Simulation summary

## the reaction Ir(acac)(CO)2* → Ir(CH3C(O)CC(CH3)O)(CO)2* + H* on Ir(111) precovered with 11.2 Al per nm², 1.61 nm² cell, acac: acetylacetonate
RPBE//rev-vdW-DF2 results
remark: the barrier may be far too high, as the path may not begin at the reactant's lowest pose; the surface itself rearranges; the search may have missed a lower arrangement of the layer; the barrier may be too low, as DFT didn't follow the whole path
transition-state energy referenced to the vapour-phase reactant: -0.16 eV

## reaction Ru(C2H5)Cp(CO)2* → Ru(C2H5)(CO)2* + (Cp)* on Ru(0001) precovered with 3.1 C2H5 per nm², supercell area of 1.59 nm²
rev-vdW-DF2 results
remark: this method missed its lab check on clean surfaces' barriers; the barrier may be too high, as the path starts above the reactants' lowest state; the path may rise further; any barrier to entering the layer is left out; only an estimate, as no saddle converged
transition-state energy referenced to the vapour-phase reactant: -1.95 eV

## MoI4* → MoI3* + I* on Mo(110) precovered with 7.1 CH3/nm², supercell area of 1.12 nm²
rev-vdW-DF2 results
remark: this method missed its lab check on clean surfaces' barriers; the layer rearranges into a higher form than its reference, and a lower one may exist
transition-state energy referenced to the vapour-phase reactant: -0.72 eV